DFT results

r2SCAN on HSE06 geometries run on AlN, Be(Al)-Sc(Al) complex, charge +1, spin 1, about C1 symmetry, nucleus: Al with 4 N at 1.87 to 1.90 Å, 1.89 Å from the atom with the most spin finished: quadrupole coupling eQVzz/h of ²⁷Al = 4.73 MHz, net spin on the atom (in its Voronoi cell) = -0.004 electrons